DFT results

| Compound | Symmetry | Case | Theory | Result |
|---|---|---|---|---|
| BeMg3Te4 | Cm | -1.5% uniaxial strain along [010] | DFT (r2SCAN) | static dielectric constant 7.8 |
| CGe<sub>4</sub>Si | #156 | - | MS2 | volume 18.9 Å³ per atom |